DFT results

Co6HfZr2Si6 [I4/mmm] | r2SCAN | density of states within about 0.4 eV of the Fermi energy: 0.485 states/eV per atom
B2 CoGa [Pm-3m], Sn at the Ga position, 1 of 16 replaced | PBEsol | density of states within about 0.4 eV of the Fermi energy: 0.610 states/eV per atom | spin polarisation in the vicinity of the Fermi level: 11.22 % | total magnetic moment per cell: 2.803 Bohr magnetons | max. atomic spin moment ms: 0.219 Bohr magnetons